MS-B86bl run on AuSrO2 (space group C2/m, #12), -0.5% uniaxial strain along [010] finished: electron effective mass = 0.56 mₑ